First-principles data

| crystal | symmetry | functional | remark | result |
|---|---|---|---|---|
| Hf2Ti9SbO24 | P1 | HSE06 | - | computed band gap Eg 2.08 eV |
| HfCu6Zn2Ga4(001) slab | Immm | r2SCAN | on the HfCu2Ga2 side of (001), with the saddle 0.41 eV below the gas | energy barrier for dissociating gaseous NH3 on the surface (r²SCAN) 0.00 eV |